RPBE run on one adsorbed Cu atom at a B-type step (triangular microfacet) of Cu(111) with an alternating Cu–Ni step edge (remark: the same calculation in r2SCAN+rVV10 missed its lab check on metal adatoms; the added element's arrangement is assumed) finished: adatom binding energy at the foot of the step, relative to the free atom (negative if bound) = -2.882 eV